DFT results

compound; symmetry; system; measured; method; remark; energy of formation [eV per atom]
BaSr₂Zr₃O₉; P4/mmm; -; -; r2SCAN+rVV10; doubtful: it includes the strain energy of another functional's geometry; -3.68
AuNaTe4; P2/c; -; -; PET-MAD-S 1.6 (machine-learned potential); doubtful: it relaxed to a cell whose proportions differ from the given one's by over 8%; -0.31
wolframite-type ScTaO₄; -; -; -; r²SCAN; doubtful: it includes the strain energy of another functional's geometry; -3.51
Mo₃ReSe₈; Pmm2; -; -; LDA; -; -0.58
CrNbS₂O₁₀; P4; -; -; LAK; doubtful: it includes the strain energy of another functional's geometry; -1.93
In₂AlP₃; P3̄m1; -; -; PBEsol; -; -0.12
Re₃MoO₁₂; P4/mmm; -; -; RPBE; doubtful: it includes the strain energy of another functional's geometry; -1.63
Na2ScBiSb; P4/nmm; -; -; r²SCAN; doubtful: it includes the strain energy of another functional's geometry; -0.23
Ta₃Ge₂Si₄; Fmm2; -; -; r²SCAN; -; -0.27
Sc₂RuBiO₆; R3; -; -; PBE; doubtful: it includes the strain energy of another functional's geometry; -2.19
Sn₃GeO₄; Cm; -; -; PBE; doubtful: it includes the strain energy of another functional's geometry; -1.02
ThTiB4; Cmmm; -; -; PBEsol; -; -0.73
Sn₃Si₅; P3m1; -; -; PET-OMAD-S (machine-learned potential); -; 0.15
FeNiCl₄; Cmmm; -; -; PBEsol; -; -0.88
Na2BiNbO6; R3; -; -; r²SCAN; doubtful: it includes the strain energy of another functional's geometry; -1.98
Ba2HgB2O6; R-3m; -; -; SevenNet-l3i5+D3(BJ) (machine-learned potential); -; -2.32
Al2InGa3N3As3; P31m; -; -; LDA; -; -0.44
YMn₂Ge₂C; P4/mmm; FM spin arrangement; -; r²SCAN; doubtful: it includes the strain energy of another functional's geometry; -0.37
In₅PAs₂Sb₂; R3m; -; -; PET-OMat-S (machine-learned potential); -; -0.15
NaCl-type RbBr; -; -; formation enthalpy -93.5 kcal/mol, or -2.03 eV/atom (298 K); WC; -; -1.86
AlVTe4; P-6m2; -; -; PBE+D3(BJ); -; -0.16
FeTaO₄; F222; -; -; r²SCAN; doubtful: it includes the strain energy of another functional's geometry; -2.48
ScBN2; P3m1; -; -; SCAN; -; -0.84
HfSi₄C₄Sn; R3m; -; -; PET-MAD-S 1.6 (machine-learned potential); doubtful: it includes the strain energy of another functional's geometry; -0.06
CuGaI4; P2/m; -; -; PBE+D3; -; -0.51
ZrSiC₂; P3m1; P3m1 ordering, 12% unlike pairs; -; PBE; -; -0.10
NaBa₃N; P6₃/mmc; -; -; optB88-vdW; -; -0.51
cubic Na3SbSe4; I-43m; -; -; PET-OMat-S (machine-learned potential); -; -0.73
SnTiSe₄; P3̄m1; -; -; r2SCAN+D3(BJ); -; -0.84
Cd₃PbS₄; Cmmm; -; -; BLYP; doubtful: it includes the strain energy of another functional's geometry; -0.52
BaPbZr2O6; P4/mmm; -; -; r²SCAN; -; -3.18
BaCaSn2O6; P4/mmm; -; -; r²SCAN; doubtful: it includes the strain energy of another functional's geometry; -2.44